Calculated properties

Au$_2$CaS$_4$Sn [I222, no. 23], 119Sn Mössbauer spectrum
functional: r2SCAN+rVV10
Sn isomer shift relative to CaSnO$_3$ or SnO$_2$: 1.46 mm/s
Mössbauer quadrupole splitting of tin: 0.34 mm/s
EFG V$_{zz}$ (Sn): -3.95 ×10²¹ V/m²
(V$_{xx}$ − V$_{yy}$)/V$_{zz}$ at the Sn site: 0.57